At the r²SCAN level, AgY$_5$Se$_4$ (C2/m, No. 12) shows a formation energy from the elements of -1.67 eV atom⁻¹.
According to r²SCAN, kamchatkite KCu$_3$O$_9$S$_2$Cl (Pnma, No. 62) has a formation energy from the elements of -1.32 eV atom⁻¹.
According to r²SCAN, Au$_5$Mg (C2/m, No. 12) has a formation energy from the elements of -0.27 eV atom⁻¹.
At the r2SCAN+rVV10 level, CaC (calcium monocarbide) (C2/m, No. 12) shows a formation energy from the elements of -0.12 eV atom⁻¹.
According to r²SCAN, Sn$_2$Ni$_4$Sc$_3$ (P$\bar{3}$m1, No. 164) has a formation energy from the elements of -0.52 eV atom⁻¹.
At the r²SCAN level, PtPd$_5$Y$_6$ (Cmmm, No. 65) shows a formation energy from the elements of -0.96 eV atom⁻¹.
According to r²SCAN, Zn$_2$ScY (P4/mmm, No. 123) has a formation energy from the elements of -0.39 eV atom⁻¹.
At the r²SCAN level, IrNi$_3$La$_2$As$_4$ (P$\bar{4}$m2, No. 115) shows a formation energy from the elements of -0.89 eV atom⁻¹.
At the r²SCAN level, AgIr$_2$Mg$_8$ (C2/m, No. 12) shows a formation energy from the elements of -0.26 eV atom⁻¹.
At the r²SCAN level, Ga$_4$CuRh (I4$_1$/amd, No. 141) shows a formation energy from the elements of -0.30 eV atom⁻¹.
According to r2SCAN+rVV10, GdCCl (C2/m, No. 12) has a formation energy from the elements of -1.50 eV atom⁻¹.
According to r²SCAN, LaRh2Ge2 (I4/mmm) has a formation energy from the elements of -0.97 eV atom⁻¹.
According to r2SCAN+rVV10, C$_5$H$_4$CuN$_3$O (Pnma, No. 62) has a formation energy from the elements of -0.09 eV atom⁻¹.
According to r²SCAN, Ga$_2$In$_2$Sc$_5$ (Cmce, No. 64) has a formation energy from the elements of -0.55 eV atom⁻¹.
At the r²SCAN level, Y4Al4O11 (Pm) shows a formation energy from the elements of -3.46 eV atom⁻¹.
At the r²SCAN level, PdCuTl$_2$F$_6$ (I4/mmm, No. 139) shows a formation energy from the elements of -1.79 eV atom⁻¹.
At the r2SCAN+U+rVV10 level, RbNiRhBr6 (P312, trigonal) shows a formation energy from the elements of -0.88 eV atom⁻¹.
According to r²SCAN, LaScIr (Pnma) has a formation energy from the elements of -0.77 eV atom⁻¹.
At the r2SCAN+rVV10 level, Y6Sb2TeSe3 (C2/m) shows a formation energy from the elements of -1.76 eV atom⁻¹.
At the r²SCAN level, NiCaCN (P4/nmm, No. 129) shows a formation energy from the elements of -0.58 eV atom⁻¹.
According to r2SCAN+rVV10, C$_{26}$H$_{28}$CdN$_4$O$_8$ (P$\bar{1}$, No. 2) has a formation energy from the elements of -0.32 eV atom⁻¹.
According to r²SCAN, K$_2$OHCl (P2$_1$/m, No. 11) has a formation energy from the elements of -1.75 eV atom⁻¹.
At the r²SCAN level, GaRhTh (P$\bar{6}$2m, No. 189) shows a formation energy from the elements of -0.95 eV atom⁻¹.
At the r²SCAN level, AgPt$_2$Fe (P4/mmm, No. 123) shows a formation energy from the elements of -0.22 eV atom⁻¹.
At the r²SCAN level, VUAgO$_6$ (P2$_1$/c, No. 14) shows a formation energy from the elements of -2.48 eV atom⁻¹.
According to r²SCAN, Ga$_2$Zn$_2$Sr (I4/mmm, No. 139) has a formation energy from the elements of -0.38 eV atom⁻¹.
According to r²SCAN, ordered Rb$_{3.5}$Na$_{0.5}$BeO$_3$ (P$\bar{1}$, No. 2) has a formation energy from the elements of -1.66 eV atom⁻¹.
At the r²SCAN level, ZnAgCa$_4$ (P4/mmm, No. 123) shows a formation energy from the elements of -0.18 eV atom⁻¹.
According to r2SCAN+rVV10, TaK$_7$As$_4$ (Pmn2$_1$, No. 31) has a formation energy from the elements of -0.63 eV atom⁻¹.
At the r2SCAN+U level, MoV$_2$TaO$_6$ (R3, No. 146) shows a formation energy from the elements of -2.50 eV atom⁻¹.
At the r2SCAN+rVV10 level, RbKHg2BiSb (P3m1) shows a formation energy from the elements of -0.41 eV atom⁻¹.
According to r2SCAN+rVV10, SnInKCl$_4$ (I4mm, No. 107) has a formation energy from the elements of -1.37 eV atom⁻¹.